Q: What does HSE12 give for the InRh₃(100) surface (Pmmn) (9.0 Å film)?
A: The electronic density of states near the Fermi level (within about 0.2 eV) is 0.403 states/eV per atom.

Q: What does optB88-vdW give for the Pt₃Ir(100) surface (P4/nmm) (8.2 Å film) (remark: doubtful: it includes the strain energy of another functional's geometry)?
A: The surface energy σ is 2.40 J/m².

Q: What does r2SCAN-L give for neutral B at an interstitial site in Al₄Ga₃MgCa₂ (P4̄m2) (30-atom cell)?
A: The electronic density of states near the Fermi level (within about 0.4 eV) is 0.287 states/eV per atom.

Task: estimate the r2SCAN result for a slab model of the (112̄0) surface of CrLiSe₂ (about 7 Å thick ({110} on the underlying cubic axes), with Cu for the outermost Li).
Answer: conduction band minimum below the vacuum level 4.97 eV

Task: estimate the PBEsol+DMFT result for Ni₈P (I4/mmm).
Answer: highest long-lived on-site d-electron moment in the paramagnetic (PM) phase 0.202 μB and max. d-shell μ_inst 1.031 μB

Task: estimate the r2SCAN result for Ru substituting for Pd in L12 FePd3 (Pm-3m) (1 in 24) (remark: doubtful: the average over energy may be far from the value at the Fermi level itself, and can even change the other way).
Answer: electronic density of states near the Fermi level (within about 0.4 eV) 0.731 states/eV per atom and spin polarization near the Fermi level -39.15 %

Task: estimate the HISS result for Rh substituting for Cu in 2H-CuAlO2 (P63/mmc) (5.56% Rh) (remark: doubtful).
Answer: theoretical largest gap near EF 1.826 eV

Q: What does PBEsol give for the (110) surface of Ni (nickel) (3.7 Å film)?
A: The average nearest-neighbor distance is 2.320 Å, the z_max − z_min of the slab's atomic positions is 2.276 Å and the separation of the closest pair of atoms is 2.276 Å.

Task: estimate the r2SCAN+rVV10 result for Zn₆Fe₆Hf (C2/m).
Answer: electronic density of states near the Fermi level (within about 0.4 eV) 0.612 states/eV per atom, spin polarization near the Fermi level -34.83 % and highest spin moment of any atom 2.685 μB

Q: What does r2SCAN give for Fr₂TeS₂ (Cmc2₁)?
A: The formation enthalpy is -0.96 eV/atom.

Q: What does r2SCAN give for Al incorporated on the Pt sublattice (site 1 of 2) in Pt₄Rh₇Ru (P3̄m1) (25% Al)?
A: The electronic density of states near the Fermi level (within about 0.4 eV) is 1.178 states/eV per atom.

Q: What does r2SCAN give for Zn incorporated on the Ge sublattice (site 3 of 3) in triclinic CaGe₂O₅ (1 in 8)?
A: The ΔE_sub is 4.60 eV.

Q: What does BLYP give for a neutral vacant Ge site in SnGeSi₁₀ (P3m1) (48-atom cell, from the pure elements) (remark: doubtful: it includes the strain energy of another functional's geometry)?
A: The E_form is 2.40 eV.

Task: estimate the HSE06 result for the Ni₂LaSbN(100) surface (Cmcm) (3.8 Å film).
Answer: theoretical VBM–CBM gap 0.00 eV

Q: What does HSE06 give for N incorporated on the O sublattice (site 2 of 4) in U₂CaSrO₈ (P2/m) (1 in 16)?
A: The theoretical energy of the lowest unoccupied state relative to the highest occupied state is 1.740 eV, the net magnetic moment of the simulation cell (spin only) is 1 μB and the highest spin moment of any atom is 0.709 μB.

Task: estimate the r2SCAN result for Ti4AuZn (P4/mmm).
Answer: theoretical VBM–CBM gap 0.00 eV